Formula & Space group & Case & Functional & ∫(ρ↑ − ρ↓) dV over the atom's Voronoi cell [electrons] \\
\hline
monoclinic HfO2 & P21/c & C on O's site next to Lu on Hf's site, charge 0, spin 1/2, on the O site with 3 Hf at a mean 2.08 Å, about C1 symmetry, nucleus: Hf with 6 O at 2.07 to 2.27 Å and 1 C at 2.22 Å, 2.22 Å from the atom with the most spin & DD-PBE0 on HSE06 geometries & 0.014 \\